trigonal RbTl3(SeO4)2 [P-3m1] by r²SCAN -> electrons per atom (filled shells, Rb 4p) 5.9, band centre from the valence band top (filled shells, Rb 4p) -8.73 eV, electrons per atom (filled shells, Tl 6s) 1.9, band centre from the valence band top (filled shells, Tl 6s) -2.46 eV, electrons per atom (filled shells, Tl 6p) 0.5, band centre from the valence band top (filled shells, Tl 6p) -2.73 eV
tetragonal SrCu2Se2 [I4/mmm] by r²SCAN -> mean Bader basin volume (Sr) 19.2 Å³, mean Bader basin volume (Cu) 13.4 Å³, mean Bader basin volume (Se) 27.2 Å³
tetragonal Sr2ScAg3Sb4 [P-4m2] by r²SCAN+rVV10 -> reflectance (450 nm) 43 %, reflectance (550 nm) 38 %, reflectance (633 nm) 35 %, reflectance (650 nm) 34 %
Hf6GeAs3P2 [C2/m] by r²SCAN -> reflectance (450 nm) 42 %, reflectance (550 nm) 43 %, reflectance (633 nm) 45 %, reflectance (650 nm) 46 %
monoclinic silver hexafluorogermanate [P21/c] by r²SCAN -> electron density of states mass 0.49 m_e, effective density of conduction states at 300 K 8.7e+18 per cm³, distance to the next conduction band 2.59 eV, hole mass 11 m_e, hole density of states mass 15 m_e, effective density of valence states at 300 K 1.4e+21 per cm³
rhombohedral cesium hexabromotungstate(V) [R3m] by r²SCAN+U+rVV10 shifted to the HSE06 gap -> refractive index at long wavelengths 2.22, electronic permittivity 4.92, refractive index at 589 nm 2.23, onset of direct absorption at 1 per μm 1.24 eV, calculated onset above band gap 0.21 eV, onset of direct absorption at 10 per μm 1.27 eV
K2CeCl8 [C2/m] by r²SCAN+rVV10 -> band centre from the valence band top (filled shells, Cl 3p) -1.34 eV
Ba2SrWO6 [I4/m] by r²SCAN -> nearest neighbours (W–O) 1.93 Å, nearest neighbours (Sr–O) 2.42 Å, nearest neighbours (Ba–O) 2.76 Å
tetragonal Sc2MgZrN [P4/mmm] by r²SCAN -> interband ε2 (3 eV) 11, interband ε2 (5 eV) 6.9
orthorhombic Mg2Rh3Al [Cmmm] by r²SCAN -> unscreened plasma energy of free electrons 6.32 eV, least unscreened plasma energy over polarisations 6.13 eV, lowest plasmon 17.89 eV, plasmonic quality −ε1/ε2 at 633 nm 0.26, sunlight absorbed by an opaque piece 35 %, daylight through a 10 nm film 32 %
La4RhCu [P21/m] by r²SCAN -> elastic constant (C11) 52.8 GPa, elastic constant (C12) 22.4 GPa, elastic constant (C13) 30.7 GPa, elastic constant (C22) 51.1 GPa, elastic constant (C23) 21.6 GPa, elastic constant (C33) 77.8 GPa
tetragonal PdCu8 [I4/mmm] by r²SCAN -> absorption of a small sphere in water (400 to 700 nm) 24 μm²/μm³, absorption of a small sphere in water (700 to 1350 nm) 3.2 μm²/μm³